the gas-phase reaction CF2CCHC(CF2)OH → CF2CCCCF2 + H2O was studied in r²SCAN+rVV10//PBE0-D3(BJ) (remark: the same calculation in ωB97M-V missed its lab check on main-group barriers), where its activation enthalpy at 298 K (one step) equals 324.9 kJ/mol.
the gas-phase reaction Te(OtBu)2 → Te(OH)(OtBu) + Me2C=CH2 was studied in CCSD(T)//PBE0-D3(BJ) (remark: not checked against measurements), where its activation enthalpy at 298 K (one step) equals 225.9 kJ/mol.
the gas-phase abstraction Ir(MeCp)(chd) + H → Ir(cyclo[CH2CHCHCHCHCH])(MeCp) + H2 (chd: 1,3-cyclohexadiene) was studied in PW6B95-D3(BJ)//ωB97X-D3(BJ) (remark: the same calculation in ωB97M-V missed its lab check on activation energies), where its activation enthalpy at 298 K (from separated reactants, doublet path) equals 5.9 kJ/mol.
the gas-phase reaction Ru(C2H5)Cp(CO) + Si(CH3)(OSiH3)3 → Ru(Si(OSiH3)3)(C2H5)(CH3)Cp(CO) (second reactant: a molecular model of a methyl; surface modeled: a low-k organosilicate) was studied in ωB97M-V//ωB97X-D3(BJ) (remark: not checked against measurements; another of the model's groups binds in the highest saddle, which may lie too low; part of the path wasn't followed, so the barrier may be higher), where its activation enthalpy at 298 K (from separated reactants, singlet path) equals 64.0 kJ/mol.
Within ωB97M(2)//PBE0-D3(BJ), the gas-phase reaction InH2(iBu) → InH + isobutane (remark: not checked against measurements) is found to have an activation enthalpy at 298 K (one step) of 219.0 kJ/mol.
Within ωB97M(2)//PBE0-D3(BJ), the gas-phase reaction GeH3(NHMe) → GeH2 + MeNH2 (remark: not checked against measurements) is found to have an activation enthalpy at 298 K (one step) of 231.9 kJ/mol.
the gas-phase silylation reaction TiCl4 + Si2H6 → Ti(SiH3)Cl3 + SiH3Cl was studied in PW6B95-D3(BJ)//ωB97X-D3(BJ) (remark: not checked against measurements), where its activation enthalpy at 298 K (from separated reactants, singlet path) equals 151.5 kJ/mol.
the gas-phase reaction TaBr5 + H2 → TaHBr4 + HBr was studied in PBE0-D3(BJ) (remark: not checked against measurements; the saddle lies below the separated products), where its activation enthalpy at 298 K (one step, from separated reactants) equals 96.8 kJ/mol and its activation entropy at 298 K and 1 bar (one step, from separated reactants) equals -115 J/(mol K).